First-principles data

| formula | system | theory | remark | total electron-impact ionization cross section Q<sub>ion</sub>(8 eV) [Å²] | total electron-impact ionization cross section Q<sub>ion</sub>(10 eV) [Å²] | total electron-impact ionization cross section Q<sub>ion</sub>(12 eV) [Å²] | total electron-impact ionization cross section Q<sub>ion</sub>(15 eV) [Å²] | total electron-impact ionization cross section Q<sub>ion</sub>(20 eV) [Å²] | total electron-impact ionization cross section Q<sub>ion</sub>(30 eV) [Å²] |
|---|---|---|---|---|---|---|---|---|---|
| gaseous Fe(iPr-amd)2 | name: bis(N,N'-diisopropylacetamidinato)iron | binary-encounter-Bethe (BEB) theory on Hartree-Fock orbitals with an ωB97M-V threshold | not checked against measurements | 0.0918 | 0.804 | 1.87 | 5.68 | 16.3 | 32.7 |